{"compound": "Heusler Ru2TaGa", "space_group": "Fm-3m", "method": "r2SCAN", "reflectance at 450 nm [%]": 50, "reflectance at 550 nm [%]": 52, "reflectance at 633 nm [%]": 51, "reflectance at 650 nm [%]": 51}
{"compound": "RaCuAmS3", "space_group": "Cmcm", "method": "HSE06", "theoretical min. direct gap [eV]": 1.75}
{"compound": "BaHgSn2Cl8", "space_group": "P-1", "method": "r2SCAN+rVV10", "theoretical minimum direct band gap with spin-orbit coupling [eV]": 3.15}
{"compound": "La2BrCl5", "space_group": "Pm", "method": "r2SCAN+rVV10", "closest La–Cl contact distance [Å]": 2.92, "closest La–Br contact distance [Å]": 3.08}